Computed values

Na8AuHg2 (C2/m) | r²SCAN | density of states at the Fermi energy including spin-orbit interaction 0.36 per eV per atom
Rh3In2Sn2 (R-3m) | r²SCAN | density of states at the Fermi energy including spin-orbit interaction 0.25 per eV per atom
Sc8AsP3Te4 (R-3m) | r²SCAN | density of states at the Fermi energy including spin-orbit interaction 0.45 per eV per atom
YPt2CuGa (I-4m2) | r²SCAN | density of states at the Fermi energy including spin-orbit interaction 0.41 per eV per atom
ZrPt5Sb (P4/mmm) | r²SCAN | density of states at the Fermi energy including spin-orbit interaction 0.48 per eV per atom
MgGaSn (I4mm) | r²SCAN | density of states at the Fermi energy including spin-orbit interaction 0.41 per eV per atom
Mg3HfPt2 (Pmc21) | r²SCAN | density of states at the Fermi energy including spin-orbit interaction 0.46 per eV per atom | cohesive energy with SOC 4.33 eV per atom
Pd6AuAl2 (Fmmm) | r²SCAN | density of states at the Fermi energy including spin-orbit interaction 0.36 per eV per atom
DyIr2Si2 (I4/mmm) | r²SCAN | density of states at the Fermi energy including spin-orbit interaction 0.37 per eV per atom
Cs3Ce2SnS6 (C2/m) | r2SCAN+rVV10 | density of states at the Fermi energy including spin-orbit interaction 0.90 per eV per atom
Ni3PtGa4 (R3) | r²SCAN | density of states at the Fermi energy including spin-orbit interaction 0.29 per eV per atom
Ca2PtGe2Si (Fmmm) | r²SCAN | density of states at the Fermi energy including spin-orbit interaction 0.33 per eV per atom